Computed values

the Sr15GeO16(12-32) surface (space group #160) was studied in DFT (r2SCAN) (remark: may be polar), where its surface energy equals 0.8 J/m2.
Within hybrid DFT (HSE06), Li12Nb2Sb2O15(O2) (space group #8) is found to have a volume of 9 Å³/atom.
Within DFT (r2SCAN), AcGe2 (space group P6/mmm) is found to have a shear modulus of 14 GPa and a Young's modulus of 39 GPa.
La2ScZr4S10 (space group #12) was studied in DFT (r2SCAN), where its shear modulus equals 44 GPa and its Young's modulus equals 112 GPa.
NaCaSbO4 (space group P21/c) was studied in hybrid DFT (HSE06), where its calculated least direct gap equals 4.68 eV and its calculated band gap with spin-orbit coupling equals 4.60 eV.
Within DFT (r2SCAN), Y4Pt2N (space group #123) is found to have a formation energy of -1.2 eV/atom.
Hf4Os7Ge6 (space group #229) was studied in DFT (r2SCAN), where its net magnetic moment equals 0.0 μB/atom.
Within DFT (r2SCAN), Pr2Ti2O5S2 (space group #139) is found to have a shear modulus of 59 GPa and a Young's modulus of 155 GPa.
Bi4SeS2 (space group #166) was studied in r2SCAN+rVV10, where its shear modulus equals 17 GPa and its Young's modulus equals 45 GPa.
Within r2SCAN+U, CaPbV2O8 (space group C2/m) is found to have a shear modulus of 33 GPa and a Young's modulus of 84 GPa.
Within r2SCANh, AgPN2 (space group #122) is found to have a net magnetic moment of 0.0 μB/atom.
the Mo3B2S9(0001) surface (space group #189) was studied in r2SCAN+rVV10, where its surface energy equals 0.2 J/m2.
Y2Zr2O7 (space group Fd-3m) was studied in DFT (r2SCAN), where its static dielectric constant equals 40.
Ni2Cr3O12 (space group #14) was studied in DFT (r2SCAN), where its net magnetic moment equals 0.0 μB/atom.
Al6Ge5 (space group R-3c) was studied in DFT (r2SCAN), where its net magnetic moment equals 0.0 μB/atom.
Within DFT (r2SCAN), Sr2NdCu2O7 (space group #139) is found to have a volume of 12 Å³/atom.